Formula; Symmetry; Case; Theory; Remark; Result
HfSnS2Te2; Imma; -2.4% biaxial strain parallel to (001); r2SCAN; -; "maximum distance from Te to its first-shell neighbors 2.944 Å; out-of-plane strain ε⊥ for the (001) orientation 2.429 %"
W4Se5Te3; Cm; under uniaxial strain of +2.4% in the [010] direction; r²SCAN+D3(BJ); -; "maximum distance from Te to its first-shell neighbors 2.724 Å; mean transverse normal strain -0.458 %"
Pd2TeSeS2; P1; -; r2SCAN; -; maximum distance from Te to its first-shell neighbors 2.587 Å
ZrNbSe3Te; Pm; +3% biaxial strain parallel to (001); r²SCAN+rVV10; -; "maximum distance from Te to its first-shell neighbors 2.916 Å; out-of-plane strain ε⊥ for the (001) orientation -1.585 %"
Cu2Te (copper(I) telluride); Cmcm; +2% biaxial strain parallel to (010); r²SCAN+D3(BJ); -; "maximum distance from Te to its first-shell neighbors 2.546 Å; out-of-plane strain ε⊥ for the (010) orientation -2.088 %"
MnP-type zirconium monotelluride; Pnma; at 2 GPa; r2SCAN; -; "maximum distance from Te to its first-shell neighbors 3.063 Å; ΔV/V0 -2.089 %"
Ir3Se2Te4; C2/m; +1.5% uniaxial strain along [100]; r2SCAN; -; "maximum distance from Te to its first-shell neighbors 2.873 Å; mean transverse normal strain -0.470 %"
Sc2Te3 (scandium(III) telluride); Fddd; +1.5% biaxial strain parallel to (100); HSE06; -; "maximum distance from Te to its first-shell neighbors 2.981 Å; out-of-plane strain ε⊥ for the (100) orientation -0.930 %"
AsTe2; C2/m; under uniaxial strain of -1% in the [100] direction; rev-vdW-DF2; -; "maximum distance from Te to its first-shell neighbors 2.967 Å; mean transverse normal strain 0.465 %"
PtTa2Te6; C2/m; at 0.5 GPa; r²SCAN+D3(BJ); -; "maximum distance from Te to its first-shell neighbors 2.870 Å; ΔV/V0 -1.304 %"
Cu3AgPb2Te6; P1; -; r2SCAN; -; maximum distance from Te to its first-shell neighbors 2.978 Å
HgPb3Se2Te2; Cmmm; +2.4% biaxial strain in the (010) plane; r2SCAN; -; "maximum distance from Te to its first-shell neighbors 3.289 Å; out-of-plane strain ε⊥ for the (010) orientation -1.251 %"
SnTe (tin telluride); Pnma; under uniaxial strain of +1% in the [010] direction; r²SCAN+rVV10; -; "maximum distance from Te to its first-shell neighbors 3.000 Å; mean transverse normal strain -0.413 %"
HgZn4S2Te3; Cm; -1.5% biaxial strain parallel to (001); HSE06; -; "maximum distance from Te to its first-shell neighbors 2.807 Å; out-of-plane strain ε⊥ for the (001) orientation 1.450 %"
Sn4S3Te; Cmmm; at 2 GPa; r2SCAN; -; "maximum distance from Te to its first-shell neighbors 3.051 Å; ΔV/V0 -3.567 %"
Bi3GaS3Te3; Pm; +2.4% biaxial strain parallel to (001); r²SCAN+rVV10; -; "maximum distance from Te to its first-shell neighbors 3.071 Å; out-of-plane strain ε⊥ for the (001) orientation -2.866 %"
Sc4TeSe5; C2; under uniaxial strain of +3.6% in the [100] direction; HSE06; -; "maximum distance from Te to its first-shell neighbors 2.888 Å; mean transverse normal strain -1.112 %"
PtCuPTe2; Cmc2_1; -2% biaxial strain parallel to (100); r2SCAN; -; "maximum distance from Te to its first-shell neighbors 2.716 Å; out-of-plane strain ε⊥ for the (100) orientation 1.838 %"
Cu3TaS3Te; R3m; +2% uniaxial deformation along [1-100], cell otherwise fixed; HSE06; doubtful: two programs disagree under PBEsol; maximum distance from Te to its first-shell neighbors 2.669 Å
Pt2S2SeTe; P2_1/m; -; r²SCAN+D3(BJ); -; maximum distance from Te to its first-shell neighbors 2.666 Å
Pb2Mg6Se4Te3S; Fmm2; -; HSE06; -; maximum distance from Te to its first-shell neighbors 3.062 Å
In3GaS4Te2; Cm; at 1.5 GPa; r2SCAN; -; "maximum distance from Te to its first-shell neighbors 2.764 Å; ΔV/V0 -5.771 %"
C10H10O4Te2; P-1; at 1.5 GPa; HSE06+D3; -; "maximum distance from Te to its first-shell neighbors 2.136 Å; ΔV/V0 -9.458 %"
Be2Zn2STe3; Pmm2; at 1 GPa; HSE06; -; "maximum distance from Te to its first-shell neighbors 2.597 Å; ΔV/V0 -1.595 %"